DFT results

Calculations on a sheet of β-GaSe in P63/mmc (2 layers) with PBE+D3(BJ) yield an electron affinity of 4.0 eV. Measurements on GaSe (phase not stated) find an electron affinity of 3.35 eV.

Calculations on ordered Sn₀.₅Ge₀.₅O₂(010) surface in No. 65 (13.3 Å thin film) with HSE06@PBE yield an electron affinity of 6.5 eV.

With GGA-PBEsol, we obtain for antifluorite lithium sulphide(111) surface (9.9 Å thin film) an electron affinity of 1.1 eV.

With GGA-PBE, we obtain for alpha-gallia(0001) surface in No. 167 (4.5 Å thin film) an electron affinity of 4.1 eV. Measurements on Ga2O3 (C2/m) find an electron affinity of 4 eV.

With PW91, we obtain for In₂AlN₃(100) surface in No. 36 (10.2 Å thin film) an electron affinity of 4.1 eV.

Calculations on Ruddlesden-Popper barium orthoplumbate(001) surface (13.3 Å thin film) with DFT-LDA yield an electron affinity of 2.3 eV.

With revPBE, we obtain for CuFeOSe(112̄0) surface in No. 156 (5.2 Å thin film) (remark: not the ground state) an electron affinity of 4.6 eV.

Calculations on the Vac_{S}⁰ defect (next to 2 Sn and 1 Zr) in a sheet of ZrSn₂S₆ (calculated in a cell of 27 atoms) with GGA-PBE (remark: doubtful) yield an electron affinity of 5.4 eV.

With r²SCAN, we obtain for a 2D sheet of MoW₂S₆ an electron affinity of 4.2 eV.

Calculations on GeSiCSn(112̄0) surface in No. 160 (7.5 Å thin film) with GGA-PBE yield an electron affinity of 4.3 eV.

With vdW-DF-cx, we obtain for tetragonal zirconium oxide(100) surface (7.2 Å thin film) an electron affinity of 2.5 eV. When ZrO2 (phase not stated) is measured, the electron affinity is 2.07 eV.

With r²SCAN, we obtain for a 2D sheet of In₄Te₂SeS an electron affinity of 4.2 eV.

With DFT-LDA, we obtain for the (100) surface of GaAl2NAs2 in Imm2 (3.8 Å film) an electron affinity of 3.6 eV.

With revPBE, we obtain for ordered Mg₀.₅Zn₀.₅O(110) surface in No. 123 (4.2 Å thin film) an electron affinity of 2.9 eV.

Calculations on a 2D sheet of 3R-molybdenum diselenide (3-layer stack) with vdW-DF-C09 (remark: doubtful) yield an electron affinity of 4.3 eV.

Calculations on cubic indium(III) nitride(110) surface (3.6 Å thin film) with revTPSS yield an electron affinity of 4.2 eV. When InN (P63mc) is measured, the electron affinity is 5.8 eV (approximate).

With GGA-PBEsol, we obtain for α-PbO2-type germanium oxide(010) surface (5.4 Å thin film) an electron affinity of 6.2 eV.

Calculations on hexagonal-diamond germanium(112̄0) surface (slab thickness 12.0 Å, H-passivated) with WC yield an electron affinity of 3.3 eV.

With GGA-PBE, we obtain for a 2D sheet of WSTe (remark: doubtful) an electron affinity of 4.4 eV.

Calculations on the (11-20) surface of KCaCO3F in P-6m2 (10.3 Å film) with vdW-DF-cx yield an electron affinity of 1.3 eV.

Calculations on a sheet of PtTeSe with HSE (remark: doubtful) yield an electron affinity of 3.7 eV.

With PW91, we obtain for a 2D sheet of H₂NiO₂ in No. 164 (number of layers: 1) an electron affinity of 1.6 eV.

Calculations on a sheet of Sb2S3 in R-3m (1 layer) with HSE06@PBE yield an electron affinity of 4.9 eV.

Calculations on PbSiC₂(112̄0) surface in No. 156 (3.4 Å thin film) with HSE yield an electron affinity of 4.0 eV.